First-principles data

Ir5WTi6 [Cmmm], V_Ir^× (site 1 of 3), 36-atom host supercell | r2SCAN | density of states N(E) averaged over approximately EF ± 0.4 eV: 0.648 states/eV per atom
Ta2NbNi3Al6 [Cm], neutral Nb-on-Al antisite (site 1 of 6), 36-atom cell | r2SCAN | density of states N(E) averaged over approximately EF ± 0.4 eV: 0.585 states/eV per atom
Pb5Sc4Ge3 [Cm] | HSE06 | density of states N(E) averaged over approximately EF ± 0.4 eV: 0.428 states/eV per atom | energy relative to the composition-weighted average of ScGe2 and ScPb2 in their Cmcm forms: 86.76 meV atom⁻¹
Pt12FeV3 [P4/mmm], Au_Pt (site 2 of 5), with 4.17% gold | r2SCAN | density of states N(E) averaged over approximately EF ± 0.4 eV: 0.835 states/eV per atom | electron spin polarization in an energy window around EF: 32.48 % | net spin magnetic moment per cell: 17.73 Bohr magnetons | largest atomic spin magnetic moment: 3.606 Bohr magnetons
Pd9TiMg2 [P4/mmm], W_Ti, 1 of 4 replaced | r2SCAN+SOC | density of states N(E) averaged over approximately EF ± 0.4 eV: 0.753 states/eV per atom
Zr6C2NSe3 [C2/m], I_Se (site 1 of 2), 1 of 9 replaced | HSE06 | density of states N(E) averaged over approximately EF ± 0.4 eV: 0.357 states/eV per atom
SrAl [Cmcm], neutral C interstitial, 32-atom cell | r2SCAN+SOC | density of states N(E) averaged over approximately EF ± 0.4 eV: 0.631 states/eV per atom
Nb5AsTe2 [Pm], far pair | vdW-DF | density of states N(E) averaged over approximately EF ± 0.4 eV: 0.686 states/eV per atom
FeW2B2 [P4/mbm], Cu_Fe, 1 of 6 replaced | HSE06 | density of states N(E) averaged over approximately EF ± 0.4 eV: 0.327 states/eV per atom | electron spin polarization in an energy window around EF: 15.75 % | net spin magnetic moment per cell: 13.26 Bohr magnetons | largest atomic spin magnetic moment: 2.750 Bohr magnetons
TaMoN [P4/nmm], Sc substituting for Ta, 1 in 8 | r2SCAN+SOC | density of states N(E) averaged over approximately EF ± 0.4 eV: 0.251 states/eV per atom
Co2FeMn [P4/mmm], Ni_Fe, with 25% nickel | HSE06 | density of states N(E) averaged over approximately EF ± 0.4 eV: 0.260 states/eV per atom | electron spin polarization in an energy window around EF: -20.82 % | net spin magnetic moment per cell: 38.43 Bohr magnetons | largest atomic spin magnetic moment: 3.748 Bohr magnetons
CuEuOSe [P4/nmm], Zr_Eu, 1 of 8 replaced | PBEsol | density of states N(E) averaged over approximately EF ± 0.4 eV: 1.497 states/eV per atom | electron spin polarization in an energy window around EF: 88.47 % | net spin magnetic moment per cell: 43.53 Bohr magnetons | largest atomic spin magnetic moment: 6.160 Bohr magnetons
AlB2-type tantalum diboride, Y_Ta, with 6.25% yttrium | HSE06 | density of states N(E) averaged over approximately EF ± 0.4 eV: 0.265 states/eV per atom
Hf3Te2 [I4/mmm], Al substituting for Hf (10-fold site), 6.67% Al | LDA | density of states N(E) averaged over approximately EF ± 0.4 eV: 0.569 states/eV per atom
TaHfTe [P4/nmm] | LDA (remark: doubtful) | density of states N(E) averaged over approximately EF ± 0.4 eV: 0.667 states/eV per atom
VRuGa [I4mm], Mn substituting for V, 1 in 9 | r2SCAN | density of states N(E) averaged over approximately EF ± 0.4 eV: 0.625 states/eV per atom | electron spin polarization in an energy window around EF: 2.51 % | net spin magnetic moment per cell: 0.889 Bohr magnetons | largest atomic spin magnetic moment: 3.401 Bohr magnetons